formula	space group	theory	density [g cm⁻³]	mean nearest-neighbour (NN) spacing [Å]	lattice parameter a [Å]	lattice parameter c [Å]	Be-site bond length averaged over the 4 nearest neighbours [Å]
Cd2Be3S4Te	R3m	PBE	4.159	2.255	3.780	49.14	2.251